Crystal	Symmetry	Theory	Average phonon frequency of the Ba atoms [cm^-1]	Average phonon frequency of the Ag atoms [cm^-1]	Average phonon frequency of the Bi atoms [cm^-1]
Ba<sub>2</sub>AgBi	Fm-3m, cubic	r²SCAN+rVV10	71	48	63